Simulation summary

Q: What does HISS give for Na$_2$CuAsTe$_4$ [I-42m] (remark: doubtful)?
A: The calculated band gap is 0.73 eV.